oxidative addition step Ir(acac)(CO)2 (g) + NH3 (g) → IrH(acac)(NH2)(CO)2 (g), acac: acetylacetonate by ωB97X-D3(BJ) → zero-point contribution to the reaction enthalpy 2.4 kJ/mol